Computed values

| Compound | Space group | Method | Remark | E_form [eV per atom] |
|---|---|---|---|---|
| Pb2CuS3 | P-6 | GGA-PBE | - | -0.16 |
| Pb2HfTaO6 (lead hafnium tantalum oxide) | P4/mmm | GGA-PBEsol | - | -2.38 |
| NaAlTe2 (sodium aluminum telluride) | P3m1 | BLYP | - | -0.73 |
| ZrTa2C3 | P-3m1 | revPBE | doubtful: it includes the strain energy of another functional's geometry | -0.79 |
| Sn5Si6 (tin silicide) | C2/c | PET-OMat-S (machine-learned potential) | - | 0.33 |
| intermetallic Mg6AuPd | P4/mmm | PET-OMat-S (machine-learned potential) | - | -0.35 |
| PbMnS3 (lead manganese sulfide) | P63mc | r²SCAN | doubtful: it includes the strain energy of another functional's geometry | -0.57 |
| Ta2Li16N8O | R-3 | GGA-PBE | - | -0.95 |
| Al4Te2SeS | P3m1 | PBE+D4 | doubtful: it includes the strain energy of another functional's geometry | -0.49 |
| ordered Zn0.5Cd0.5Se0.75Te0.25 | P3m1 | GGA-PBE | doubtful: it includes the strain energy of another functional's geometry | -0.58 |
| W2MoSi6 | C222 | MACE-MPA-0 (machine-learned potential) | - | -0.35 |
| Cd6SSe2Te3 | Cm | PET-OMAD-S (machine-learned potential) | - | -0.46 |
| magnesium silicon nitride | P3m1 | PET-OMat-S (machine-learned potential) | - | -0.88 |
| BiOF | R-3m | r²SCAN | - | -1.95 |
| Eu3MoC7 | Cmcm | PBE+U | - | 0.31 |
| Al6P5As | Cm | MACE-MPA-0 (machine-learned potential) | - | -0.31 |
| ordered LuIn0.5Ga0.5O3 | P-6m2 | GGA-PBE | - | -2.67 |
| YSc4In2N7 (yttrium scandium indium nitride) | R3m | PET-OMAD-S (machine-learned potential) | - | -1.39 |
| GdLaO3 (gadolinium lanthanum oxide) | P3m1 | GGA-PBEsol | - | -3.53 |
| K2TaVO6 (potassium tantalum vanadium oxide) | P4/mmm | GGA-PBEsol | - | -2.46 |
| Sr5Rh12Co2C10 (strontium rhodium cobalt carbide) | Fmmm | GGA-PBE | - | 0.15 |
| In2AsSb | P-4m2 | DFT-LDA | - | -0.14 |
| K2Hg3Pb2S8 (potassium mercury lead sulfide) | C2 | GGA-PBEsol | - | -0.39 |
| WBC | P-6m2 | DFT-LDA | - | 0.58 |